DFT results

ScNbGa2 [P4/mmm] / PET-OMat-S (machine-learned potential) / formation energy -0.4 eV per atom
Ti3NO3 [R-3m, #166] / r2SCAN / density of states within about 0.4 eV of the Fermi level 0.535 states/eV per atom